rhombohedral Y8AuGe3Te4 (#166); r2SCAN+rVV10; N_4d(EF) of Y in states/(eV·Y atom): 0.71; N_5d(EF) of Au in states/(eV·Au atom): 0.096; N_4s(EF) of Ge in states/(eV·Ge atom): 0.002; N_4p(EF) of Ge in states/(eV·Ge atom): 0.14; N_5s(EF) of Te in states/(eV·Te atom): 0.005; N_5p(EF) of Te in states/(eV·Te atom): 0.082
Sc2Ir3Ga (P-3m1); DFT (r2SCAN); number of electrons in occupied 4p states per Ga atom: 2.4; mean energy of the filled gallium 4p states measured from the Fermi level: -4.32 eV
rhombohedral RbV(SO4)2 (#148); hybrid DFT (HSE06); magnitude of the largest V magnetic moment within atomic spheres: 1.58 μ_B
CsLiTlI3 (Cmcm); r2SCAN+rVV10; minimum lithium–iodine bond distance d_min: 2.76 Å; minimum thallium–iodine bond distance d_min: 3.36 Å; minimum cesium–iodine bond distance d_min: 3.84 Å
tetragonal ScMgIr (#107); DFT (r2SCAN); −ε1/ε2 at 633 nm: 0.04; solar absorptance αs (opaque): 44 %; visible light transmission (VLT) through a 10 nm film: 34 %; hyperbolic bandwidth: 0.00 eV; interband ε2 averaged over 800–2500 nm: 49
trigonal CsCuMn2I8 (#147); r2SCAN+U+rVV10; N_3d(EF) of Cu in states/(eV·Cu atom): 0.49; N_3d(EF) of Mn in states/(eV·Mn atom): 0.078; N_5p(EF) of I in states/(eV·I atom): 0.45
tetragonal Ca2AgAu2 (#127); DFT (r2SCAN); N_3d(EF) of Ca in states/(eV·Ca atom): 0.28; N_4d(EF) of Ag in states/(eV·Ag atom): 0.024; N_5d(EF) of Au in states/(eV·Au atom): 0.031
triclinic C12H8Cl2N2O4S (#2); r2SCAN+rVV10 shifted to the HSE06 gap; principal refractive index at 589 nm (47° from a): 1.76; refractive index at 589 nm in a direction 44° from the b axis: 1.79; refractive index n for 589 nm light polarised at 45° to the c axis: 1.96